Computed values

HSEsol run on trigonal RaMgPH (P3m1), under biaxial strain of -1% in the (0001) plane (remark: without LO-TO splitting) finished: highest zone-center phonon = 1016 cm⁻¹
SOGGA run on tetragonal Mg3Zn2Sn (P4/mmm) finished: lowest optical phonon at the zone centre (negative if imaginary) = 53.21 cm⁻¹